Calculated properties

With DFT-LDA, we obtain for HfO2:Y,Ti (P21/c monoclinic), Y on 12.5% and Ti on 6.25% of cation sites, compensating vacancies on 3.12% of O sites (no applied stress, one SQS realization with cell contents Hf26Y4Ti2O62) (remark: not checked against measurements) a smallest of the three pseudocubic lattice parameters of 5.094 Å, a middle pseudocubic lattice parameter of 5.159 Å and a longest pseudocubic lattice constant of 5.212 Å. With r2SCAN+rVV10//rev-vdW-DF2, we obtain for H loss from cyclo[C(CHCH3)CHCHCHCH]* to the surface, giving cyclo[C(CHCH2)CHCHCHCH]* + H*, on Ni(111) (remark: not checked against measurements) a reaction energy with each species adsorbed separately of -0.38 eV. Calculations on a Ga-on-Si substitution (GaSi) in alpha-quartz SiO2 (charge +1, spin 1, about C1 symmetry, nucleus: O with 2 Si at 1.60 to 1.64 Å, 2.48 Å from the atom with the most spin) with HSE (remark: HSE06, which gave the structure, may spread the hole too far) yield an integrated p spin density inside the atomic PAW sphere of 0.100 electrons. Calculations on the reaction Ru(tmm)(CO)3 → C7H5O3Ru* + H* (by C-H scission; Ru(tmm)(CO)3 = tricarbonyl(trimethylenemethane)ruthenium) at a full inhibitor layer of butanethiol (bound by BuSH → C4H9* + S* + ½ H2; 2.7 per nm²) on bare W(110) surface (A = 1.48 nm², P = 10 Pa) with transition-state theory on optB88-vdW//r2SCAN+rVV10 (remark: not checked against measurements; an unconfirmed saddle; assumes that the H is carried off; the inhibitors move aside, over an unknown barrier; with estimated vibrations) yield a log10 of the site-normalized net reaction rate in s⁻¹ at 150 °C, with competing channels neglected of -5.7, a log10 of the site-normalized net reaction rate in s⁻¹ at 250 °C, with competing channels neglected of -5.3 and a log10 of the site-normalized net reaction rate in s⁻¹ at 350 °C, with competing channels neglected of -4.9. With HSE06 (relaxed in HSE06), we obtain for substitutional Cl on the O site in amorphous In-Ga-O (In:Ga = 1:1) (O site, d(Ga–O) = 1.84, 1.84 Å and d(In–O) = 2.18 Å in the defect-free cell) (remark: a learned potential made the glass; not checked against measurements; one site in one model; the ion has left its site, so it's more like an interstitial near a neutral vacancy) a transition level (+/-) below Ec of -0.61 eV. Calculations on Mo segregant at the coincidence interface between Rh(111) and β-Si3N4(0001) (A = 1.56 nm² per solute, coincidence lattice of 25:3 surface meshes, azimuthal rotation 30°, Si3N4 strained by 2% and 2%) with RPBE (remark: the same calculation in r2SCAN missed its lab check; an idealized interface, with no sites tried inside the Si3N4) yield a change in Griffith work of interfacial separation per solute atom (Rice-Wang, negative if embrittling), solute on the rhodium fracture surface of -0.12 eV. Calculations on the dissociation of adsorbed ZnCl into adsorbed Zn and Cl on Mo(110) with r2SCAN+rVV10//rev-vdW-DF2 (remark: this method puts whole depositions too far uphill) yield a reaction energy with each species adsorbed separately of -0.64 eV. With a mean-field microkinetic model on RPBE//rev-vdW-DF2 (worse than guessing on published processes), we obtain for thermal ALD cycle RuCl4/purge/O2/purge/NH3/purge for Ru growth on Ru(0001) (doses: 10 Pa for 2 s then 100 Pa for 10 s then 100 Pa for 10 s, with 5 s purges) (remark: this model missed its lab check; no growth of Ru, with solid RuO2 favoured; that may be false, as this functional puts deposition too far uphill; not yet steady) a net Ru gain per ALD cycle at a substrate temperature of 300 °C of -0.012 atoms/nm². With RPBE//r2SCAN+rVV10, we obtain for the reaction H(g) + Cl* → HCl(g) (abstraction by a radical) at a surface C atom at a step's edge on otherwise H-covered 4H-SiC(0001) with bilayer steps (a neighbouring C bears H, 2.62 nm² cell) (remark: r2SCAN+rVV10 missed its lab check on barriers) a barrier height referenced to the adsorbed state of 0.03 eV, a TS energy vs. separated reactants of 0.13 eV, a backward barrier from the adsorbed products of 1.84 eV and an energetic span δE, max(Ej − Ei) with state j after state i, desorption included of 0.13 eV. Calculations on defect complex of an oxygen vacancy and an added nitrogen atom near the a-SiO2/a-InGaZnO4 heterointerface (model 2) (within non-crystalline InGaZnO4, 0.5 Å from interface no. 1) with TASK (remark: one site in one model; shallow levels aren't counted; a charge that is stable in HSE06 wasn't tried in r2SCAN) yield a q(EF = E_VBM), a-InGaZnO4 of 0.00 e and a stable charge q with the Fermi energy at the amorphous InGaZnO4 conduction-band edge of -1 e. With RPBE on r2SCAN geometries, we obtain for Mg on W's site in WSi2 (I4/mmm) (remark: not checked against measurements; may not be converged with the cell's size) a defect formation energy of dissolved Mg, chemical potentials fixed by bulk Mg and bulk W of 2.81 eV. Calculations on the gas-phase silylation Rh(cod)Cp + SiH4 → Rh(SiH3)(cod) + CpH (cod: 1,5-cyclooctadiene) with r2SCAN-D4//ωB97X-D3(BJ) (remark: not checked against measurements; one step's saddle wasn't found in DFT) yield an enthalpy of the singlet transition state for step 2 of 2 relative to the separated reactants at 298 K of 115.2 kJ mol⁻¹. Calculations on wurtzite Al0.67Sc0.33N containing 16.7 at.% boron relative to total cations (unstressed, one Al24Sc16B8N48 SQS, uniform polarity inversion across the flat-layer hexagonal state) with DFT-LDA yield a spontaneous polarization Ps (half the switched charge along c) of 100.0 μC/cm2. Calculations on the gas-phase dissociation SiMe2(nBu)⁻ → SiMe2⁻ + nBu with ωB97M-V//ωB97X-D3(BJ) (remark: not checked against measurements) yield a dissociation energy at 0 K of 3.11 eV. With ωB97M-V//PBE0-D3(BJ), we obtain for the gas-phase reaction Ru(C2H5)Cp(CO)2 → RuHCp(CO)2 + C2H4 (remark: this method missed its lab check on main-group barriers; a bond opens before this saddle, over an unknown barrier) a single-step activation enthalpy at 298 K of 199.0 kJ mol⁻¹. With HISS, we obtain for a N3≡Ga• dangling bond near the SiO2/GaN polar-face interfaces (0.7 Å into the GaN from interface 1, the Ga face, (0001), of GaN against SiO2, total charge 0, reaction: Ga-H + H2O → Ga-OH + H2) (remark: one path at one site in one model; the molecule starts bonded to another atom; an end point may not be fully relaxed; the path dips below its end; not checked against measurements) a total-energy change from initial to final state of 2.40 eV. Calculations on monoclinic ZrO2, space group P21/c, with Ge substituted on 9.38% of the cation sublattice (no applied stress, one SQS realization with cell contents Zr29Ge3O64) with DFT-LDA yield a mean static dielectric constant at fixed strain of 19.2, a lowest principal clamped static permittivity ε^S of 16.4, an intermediate principal component of the static permittivity tensor (clamped) of 19.7 and a largest principal static relative permittivity ε^S of 21.7. Calculations on the gas-phase dissociative ionization e⁻ + W(PF3) → W + PF3⁺ + 2 e⁻ with r2SCAN-D4//ωB97X-D3(BJ) (remark: not checked against measurements; includes a large, rough spin-orbit shift; a ground state's spin is unsure) yield a 0 K thermochemical threshold energy of 12.10 eV. With rev-vdW-DF2, we obtain for Si2Cl6(a) → SiCl2SiCl3(a) + Cl(a) on the Si-terminated (112) face of the tetragonal polymorph of MoSi2 (remark: this method missed its lab check; the saddle is mainly another motion than the bond's breaking) a forward activation barrier from the adsorbed reactant of 0.31 eV and an Ea,app (from the gas-phase reactant) of -0.27 eV. With HSE06-D3(BJ)//r2SCAN+rVV10, we obtain for the reaction PH2(tBu) → PH(tBu)* + H* (opening one of the surface's Si-Si bonds; PH2(tBu) = (tert-butyl)phosphine) on Cl-capped silicon (100)-(2×1) surface, one Cl on each atom of the dimers (1.18 nm² surface unit cell) (remark: r2SCAN+rVV10 missed its lab check on barriers) a surface reaction barrier starting from the adsorbed state of 1.34 eV and an apparent activation energy relative to the separated reactants of 1.02 eV. With r2SCAN with semicore states, we obtain for a Ga atom (bonded to 4 O at 1.83 to 1.88 Å) in a-InGaZnO4 model prepared by cooling at 270 K/ps (no defects, quench #2) (remark: such values missed their lab check; a learned potential made the glass) a ⁷¹Ga quadrupole coupling C_Q (eQV_zz/h) of -10.6 MHz. With one-shot HSE06 on r2SCAN+rVV10 orbitals and geometries, we obtain for a freestanding (011)-oriented ZrO2 thin film 4 cation layers thick, cut from the ferroelectric orthorhombic Pca2_1 phase (polarized along c, with F⁻ adsorbates on the positive surface and fluorine substituted for oxygen on the negative, each at a coverage of 1 per 38 Å²) (remark: not checked against measurements; rough, as the bare film leaves this phase) a ΔE_rxn per surface charge pair for bare slab + HF → modified slab + H2O of -1.628 eV. With r2SCAN+rVV10, we obtain for polar orthorhombic (Pca21) Hf0.5Zr0.5O2 with Bi on 18.8% of the cation sites and compensating vacancies on 4.69% of the O sites (stress-free, one quasi-random Hf13Zr13Bi6O61 cell) (remark: not checked against measurements) a one third of the trace of the optical dielectric tensor of 5.17. With HSE, we obtain for Eu-substituted polar orthorhombic HfO2 with Eu on 6.25% of cation sites and 1.56% of the O sites vacant to compensate it (no applied stress, one SQS realization with cell contents Hf30Eu2O63) (remark: not checked against measurements) a one third of the trace of the optical dielectric tensor of 4.38. Calculations on Cl adsorbed on clean Pt(110), coverage 1.1 nm⁻² (surface unit cell of 0.87 nm²) with r2SCAN+rVV10 (remark: its electronic state is in doubt; r2SCAN+rVV10's magnetism here may be an artefact) yield a broken backbonds per supercell of 0.0. Calculations on a W-on-Mg substitution (WMg) in rutile MgF2 (P4_2/mnm) with DD-RSH-CAM (remark: spin-orbit coupling matters here, and is left out; less sure for a partly filled d or f shell; the host's gap may be too wide) yield a double donor level (2+/+) above Ev of 6.65 eV, a double donor level (2+/+) below Ec of 7.56 eV, a donor level (+/0) above Ev of 11.16 eV, a donor level (+/0) below Ec of 3.04 eV, a transition level (0/2-) above Ev of 12.77 eV and a transition level (0/2-) below Ec of 1.43 eV. Calculations on the reactant complex of the gas-phase protolysis RhF6 + HI → RhF5I + HF (quartet) with ωB97X-D3(BJ) yield a Rh–F distance (bond broken in the reaction) of 1.97 Å, a Rh-F MBO (bond broken on reaction) of 0.46, a H–I distance (bond broken in the reaction) of 1.62 Å, a H-I MBO (bond broken on reaction) of 0.96, a Rh-I bond distance (bond that forms during the reaction) of 3.53 Å and a Mayer bond order of the Rh–I bond formed in the reaction of 0.00. With r²SCAN, we obtain for D513 Ni2Al3(11-20) with one adsorbed N atom per cell (135 Å² surface supercell) a mean Al-N nearest-neighbour distance for bonds between added atoms and the substrate of 1.93 Å and a mean Ni-N nearest-neighbour distance for bonds between added atoms and the substrate of 1.85 Å. With rev-vdW-DF2, we obtain for interstitial vanadium inside the layer in free-standing monolayer 2H-MoSe2 (remark: not checked against measurements) an E_form (neutral, bcc V reference) of 2.77 eV. With rev-vdW-DF2, we obtain for *CH2C → *CHC + *H on Ir(111) predosed with oxygen to 7.8 atoms nm⁻² (1.03 nm² surface supercell) (remark: this method missed its lab check on clean surfaces' barriers) a forward activation barrier from the adsorbed reactant of 1.89 eV, a reverse barrier referenced to the products adsorbed separately of 0.62 eV and a transition-state energy relative to that on the clean surface, both referenced to the gas phase of 1.51 eV. Calculations on Zr(NMe2)4 adsorbed on bare monoclinic HfO2(-111) (0.76 intact molecules per nm²) with r2SCAN+rVV10 yield a shortest bond length between an Zr atom of the adsorbate and an O atom of the surface of 2.18 Å, a shortest bond length between an N atom of the adsorbate and an Hf atom of the surface of 2.28 Å, a largest change in Zr–N bond distance upon adsorption of 0.253 Å, a largest change in C–N bond distance upon adsorption of 0.031 Å and a largest change in C–H bond distance upon adsorption of 0.014 Å. Calculations on a 5-layer stack of BN in Ab Ca Ac Cb Bc stacking (sites lettered from the bottom, anions in capitals) with r2SCAN+rVV10 (remark: not checked against measurements) yield a change in average atomic-site electrostatic potential from layer 4 to layer 5 (numbered from the bottom up) of -22.4 mV and an interlayer electron transfer from layer 4 up to layer 5 of 0.17 ×10¹² cm⁻².